| compound | space group | system | method | remark | result |
|---|---|---|---|---|---|
| MgTi₅ | P6̄m2 | at 10 GPa | optB88-vdW | - | average volume per atom 16.3 Å³ per atom |
| Au₂GeSe₂Te | Imm2 | - | HSE06 | - | theoretical band-gap energy 0.00 eV |
| CaPtIn5 | P4/mmm | - | LDA | - | average volume per atom 22.4 Å³ per atom |
| titanium(III) sulfide | C2/m | - | r²SCAN | - | Debye characteristic temperature from elastic data 519.6 K |
| MoAl₂Cu | Pmmm | - | PBEsol | - | average volume per atom 14.0 Å³ per atom |
| Sc₂ZrTiAu₈ | I4/mmm | - | r²SCAN | - | theoretical density 13.81 g/cm3; nearest-neighbor distance averaged over all atoms 2.873 Å; a-axis lattice constant 4.985 Å; c lattice constant 17.46 Å; average of the 10 shortest interatomic distances from the Au site 2.893 Å |
| HfZrB₄ | Immm | - | PBEsol | - | theoretical band-gap energy 0.00 eV |
| Hf₂PdSi₂ | Immm | - | r²SCAN | without LO-TO splitting | top zone-centre optical mode 461 1/cm |
| Ti2TaSb | P4/mmm | - | PET-OMAD-S (machine-learned potential) | - | modulus of rigidity (Hill average) 50.82 GPa; isotropic Young's modulus in the Voigt–Reuss–Hill (VRH) scheme 134.8 GPa; elastic modulus C11 173.4 GPa; elastic modulus C12 120.8 GPa; elastic modulus C13 84.64 GPa; elastic modulus C33 237.8 GPa |
| zinc orthostannate | I4₁/amd | at 9 GPa | rigid-ion Morse (force field) | - | average volume per atom 9.8 Å³ per atom |
| CaZn₂PCl₃ | Pm | - | DD-PBE0 | - | theoretical band-gap energy 3.59 eV |
| NaAlAsH | P6₃mc | at 9 GPa | r²SCAN | - | a-axis lattice constant 3.855 Å; c lattice constant 9.690 Å; theoretical density 3.352 g/cm3; nearest-neighbor distance averaged over all atoms 1.979 Å; d_min(Al–first shell) 1.619 Å; longest center-to-vertex distance in the Al coordination polyhedron 1.619 Å |
| Nb₂Ti₃Ir | R3̄m | - | HSE06 | - | average volume per atom 16.8 Å³ per atom |
| MoCu₂ | Fd3̄m | on the lattice of MoNi2 | r²SCAN | doubtful: two programs disagree under PBEsol | directionally averaged resistivity–mean free path product 8.781 10⁻¹⁶ Ω m² |
| Cs₂MoF₅ | P4/mmm | -0.75% biaxial strain in the (001) plane | r²SCANh | not the ground state | largest local spin magnetic moment μ_spin 2.574 μB |
| germanium diphosphide | Pa3̄ | - | PBEsol | - | dimensionless electron–phonon coupling λel-ph 0.321; mean free path le of conduction electrons at room temperature 12.65 nm |